Calculated properties

r2SCAN+rVV10 predicts that the (-312) surface plane of Li2Mg2Hg3Al2S9 (space group P1) has a γ_surf of 0.65 J/m2.
r2SCAN+rVV10 gives the (101) surface plane of LiGdHg16Be2Se20 (space group P1) a γ_surf of 0.36 J/m2.
DFT (r2SCAN) gives the (100) surface plane of Ni3CuZn4 (space group Pmm2) (treated as non-magnetic) a γ_surf of 1.51 J/m2.
r2SCAN+rVV10 predicts that the (001) surface plane of TlBaBiTeO6 (space group P4/nmm) (remark: may be polar) has a γ_surf of 0.91 J/m2.